First-principles data

short-circuited Rh(111)/Hf₀.₅Zr₀.₅O₂(111)/Rh(111) capacitor with the film in the ferroelectric Pca2_1 phase, ordered alloy, 4 cation layers thick, Rh (fcc) strained to the film's in-plane lattice, single-domain state, abrupt interfaces, polarization zero at cubic fluorite, layer 1 on the negative bound-charge side by r2SCAN+rVV10 (remark: not checked against measurements) -> out-of-plane polar displacement of cations relative to anions in cation layer 1 0.15 Å, out-of-plane polar displacement of cations relative to anions in cation layer 2 0.19 Å, out-of-plane polar displacement of cations relative to anions in cation layer 3 0.17 Å, out-of-plane polar displacement of cations relative to anions in cation layer 4 0.23 Å
Al(111)/w-Al₀.₆₇Sc₀.₃₃N(0001)/Al(111) capacitor in short circuit, 8 cation planes thick, ordered alloy with zigzag chains of the rarer cation, fcc Al strained to fit the film, abrupt single-domain model, with 1/3 H added for each outermost cation at its top interface, polarized away from the top interface, planes counted from the interface that the polarization points away from by r2SCAN+rVV10 (remark: not checked against measurements; an electrode reconstructed) -> out-of-plane polar displacement of cations relative to anions in cation layer 1 0.48 Å, out-of-plane polar displacement of cations relative to anions in cation layer 2 0.51 Å, out-of-plane polar displacement of cations relative to anions in cation layer 3 0.52 Å, out-of-plane polar displacement of cations relative to anions in cation layer 4 0.51 Å, out-of-plane polar displacement of cations relative to anions in cation layer 5 0.51 Å, out-of-plane polar displacement of cations relative to anions in cation layer 6 0.51 Å
ferroelectric Pca2_1 Hf₀.₅Zr₀.₅O₂(111) film sandwiched between Ru(0001) electrodes under short-circuit conditions, 6 cation planes thick, ordered alloy, at +2% biaxial strain, hcp Ru strained to fit the film, abrupt single-domain model, polarization counted from cubic fluorite, planes counted from the interface that the polarization points away from by r2SCAN+rVV10 (remark: not checked against measurements) -> out-of-plane polar displacement of cations relative to anions in cation layer 1 0.13 Å, out-of-plane polar displacement of cations relative to anions in cation layer 2 0.17 Å, out-of-plane polar displacement of cations relative to anions in cation layer 3 0.16 Å, out-of-plane polar displacement of cations relative to anions in cation layer 4 0.16 Å, out-of-plane polar displacement of cations relative to anions in cation layer 5 0.16 Å, out-of-plane polar displacement of cations relative to anions in cation layer 6 0.21 Å
Pt(111)/w-Ga₀.₆₇Sc₀.₃₃N(0001)/Pt(111) capacitor in short circuit, 8-cation-plane alloy film, zigzag-chain minority-cation order, Pt (fcc) strained to match, abrupt contacts, single-domain state, planes indexed from the contact P points away from by r2SCAN+rVV10 (remark: not checked against measurements) -> out-of-plane polar displacement of cations relative to anions in cation layer 1 0.54 Å, out-of-plane polar displacement of cations relative to anions in cation layer 2 0.59 Å, out-of-plane polar displacement of cations relative to anions in cation layer 3 0.59 Å, out-of-plane polar displacement of cations relative to anions in cation layer 4 0.59 Å, out-of-plane polar displacement of cations relative to anions in cation layer 5 0.59 Å, out-of-plane polar displacement of cations relative to anions in cation layer 6 0.58 Å